Calculated properties

Task: estimate the DFT-r2SCAN result for the (001) facet of AgBS₂ (C2/c) (11.6 Å film).
Answer: E_surf 0.33 J m-2